Computed values

Q: What does r²SCAN molecular dynamics give for one impact of a neutral 25 eV Ar atom on α-cristobalite SiO2(101) with 4.9 OCH3 per nm² (incident along the normal, on a line that passes 2.00 Å from H 1.9 Å above the top and 1.51 Å from H 0.6 Å above the top, slab at 0 K, depths below the host's highest atom, negative above it) (remark: one trajectory, not a mean)?
A: The depth of the projectile (at 292.7 fs) is 4.11 Å.

Q: What does r²SCAN molecular dynamics give for one impact of a neutral 50 eV Ar atom on initially bare Si(100), with buckled dimers (p(2×2)), after adding 10.2 Cl per nm² (incident along the normal, aimed at a point 0.1 Å from the middle of the widest gap between the top atoms, on a line that passes 0.29 Å from Cl 1.1 Å below the top and 0.60 Å from Si 3.0 Å below the top, slab at 0 K, at the moment of the greatest force on the projectile) (remark: the slab is thin for this impact; one trajectory, not a mean)?
A: The depth of the projectile (below the host's highest atom, negative above it) is 0.01 Å.